Computed values

PBEsol predicts that LuSF (space group R3̄m, rhombohedral) (+2.25% shear strain between [0001] and [11-20]) has a theoretical electronic band gap of 2.1 eV.
MS-B86bl gives the Cu-Ag-Sn compound Cu₅Ag₅Sn₂ (space group Pmmm, orthorhombic) (on the lattice of Ag5Pd5Sn2) a theoretical electronic band gap of 0.0 eV.
PBEsol+D3 predicts that Mg₂SnSiN₄ (space group I4̄2m, tetragonal) (at 1.5 GPa) has a theoretical electronic band gap of 1.5 eV.
HSE12s predicts that the La-Cd-In-Al compound LaCdIn₂Al₄ (space group P4/mmm, tetragonal) has a theoretical electronic band gap of 0.0 eV.